Calculated properties

Mo (Im-3m), P trapped at a vacancy, equilibrium vacancies, 1 bar PH3 + 1 bar H2, compound formation excluded; r²SCAN (remark: not checked against measurements; beyond the dilute limit, so only a formal value); log10 of the solubility in P atoms per host atom (100 °C): 1.6; log10 of the solubility in P atoms per host atom (400 °C): 1.6; log10 of the solubility in P atoms per host atom (800 °C): 1.8
IrAl (Pm-3m), interstitial phosphorus atom (P_i), PH3 and H2 partial pressures of 1 bar each, compound formation neglected; RPBE on rescaled r²SCAN geometries (remark: not checked against measurements; the real crystal is probably full of vacancies, unlike this ideal one; the small cell strains the interstitial, raising its energy); log10 of the solubility in P atoms per host atom (100 °C): -81.3; log10 of the solubility in P atoms per host atom (400 °C): -44.5; log10 of the solubility in P atoms per host atom (800 °C): -27.4
Ru (P6_3/mmc), interstitial phosphorus atom (P_i), in equilibrium with P2 at 1 bar, compound phases excluded; r²SCAN (remark: not checked against measurements; the small cell strains the interstitial, raising its energy); log10 of the solubility in P atoms per host atom (100 °C): -38.2; log10 of the solubility in P atoms per host atom (400 °C): -23.5; log10 of the solubility in P atoms per host atom (800 °C): -16.6